Ag3SiTe4 (No. 31); HSE06; DOS near E_F (about ±0.4 eV) 0.416 states/eV per atom
MnOF2 (No. 14); r²SCAN; DOS near E_F (about ±0.4 eV) 0.240 states/eV per atom; spin polarization near the Fermi level 100 %; highest spin moment of any atom 4.012 μB
WRh3 (P63/mmc), Ni substituting for W, 1 in 6; r²SCAN; DOS near E_F (about ±0.4 eV) 0.803 states/eV per atom; spin polarization near the Fermi level -1.96 %; cell spin magnetic moment 2.099 μB; highest spin moment of any atom 1.083 μB
Mn7RuN8 (Fmmm), close pair; PBEsol (remark: not the ground state); DOS near E_F (about ±0.4 eV) 0.676 states/eV per atom; spin polarization near the Fermi level -12.93 %; cell spin magnetic moment 39.87 μB; highest spin moment of any atom 2.576 μB; defect pairing energy (negative when pairing is favourable) -0.051 eV